Computed values

GaAlIn2As2Sb2 [Pm, no. 6] was studied in PET-MAD-S 1.6 (machine-learned potential), where its enthalpy of mixing ΔH_mix from the R3m end members InGaAsSb and InAlAsSb equals 1.431 meV atom⁻¹.
Within PBEsol+D3(BJ), Ga3AlIn4As4Sb4 [R3m, no. 160] (remark: doubtful: it includes the strain energy of another functional's geometry) is found to have an enthalpy of mixing ΔH_mix from the R3m end members InGaAsSb and InAlAsSb of 0.600 meV atom⁻¹.